Simulation summary

r²SCAN with spin-orbit coupling gives ordered HgTe0.5S0.5 (P3_221, #154) a r²SCAN conduction-band-edge Rashba constant of 0.16 eV Å, a r²SCAN single-axis weight of the spin polarisation at the bottom of the conduction band of 48 %, an overall uniaxial spin fraction at the conduction band minimum in r²SCAN of 46 % and a r2SCAN VBM valley splitting of 0.000 meV. r²SCAN with spin-orbit coupling predicts that Li4ScMgBi3 (C2221) has a r²SCAN conduction-band-edge Rashba constant of 0.19 eV Å, a r²SCAN single-axis weight of the spin polarisation at the bottom of the conduction band of 64 %, an overall uniaxial spin fraction at the conduction band minimum in r²SCAN of 64 % and a r2SCAN VBM valley splitting of 0.000 meV. r²SCAN with spin-orbit coupling gives lead hafnate (R3c, #161) a r²SCAN conduction-band-edge Rashba constant of 0.34 eV Å, a r²SCAN single-axis weight of the spin polarisation at the bottom of the conduction band of 70 %, an overall uniaxial spin fraction at the conduction band minimum in r²SCAN of 54 % and a r2SCAN VBM valley splitting of 0.000 meV. r²SCAN with spin-orbit coupling gives As3 La1 Mg3 (R3m, #160) a r²SCAN conduction-band-edge Rashba constant of 0.05 eV Å, a r²SCAN single-axis weight of the spin polarisation at the bottom of the conduction band of 91 %, an overall uniaxial spin fraction at the conduction band minimum in r²SCAN of 38 % and a r2SCAN VBM valley splitting of 0.000 meV. r²SCAN with spin-orbit coupling gives indium(III) telluride (Cc, #9) a r²SCAN conduction-band-edge Rashba constant of 0.10 eV Å, a r²SCAN single-axis weight of the spin polarisation at the bottom of the conduction band of 85 %, an overall uniaxial spin fraction at the conduction band minimum in r²SCAN of 79 % and a r2SCAN VBM valley splitting of 0.000 meV. r²SCAN with spin-orbit coupling gives Ag2 Bi1 I3 Te1 (Pm, #6) a r²SCAN conduction-band-edge Rashba constant of 1.49 eV Å, a r²SCAN single-axis weight of the spin polarisation at the bottom of the conduction band of 94 %, an overall uniaxial spin fraction at the conduction band minimum in r²SCAN of 94 % and a r2SCAN VBM valley splitting of 0.000 meV. r²SCAN with spin-orbit coupling predicts that Bi2 Cs2 Mg1 Sr1 (Pmc2_1, #26) has a r²SCAN conduction-band-edge Rashba constant of 0.83 eV Å, a r²SCAN single-axis weight of the spin polarisation at the bottom of the conduction band of 97 %, an overall uniaxial spin fraction at the conduction band minimum in r²SCAN of 97 % and a r2SCAN VBM valley splitting of 0.000 meV.